Simulation summary

According to PBEsol on HSE06 geometries, Si on Hf's site next to interstitial O in HfO2 (Pca21) (charge +1, spin 1/2, about C1 symmetry, nucleus: Hf with 7 O at 2.02 to 2.26 Å, 3.11 Å from the atom with the most spin) (remark: the electron may be partly the host's own; the isotropic part lacks core polarization) has an isotropic component of the ¹⁷⁷Hf hyperfine tensor of 14.8 MHz and an axial part (A∥ − A_iso)/2 of the ¹⁷⁷Hf hyperfine tensor of 4.73 MHz.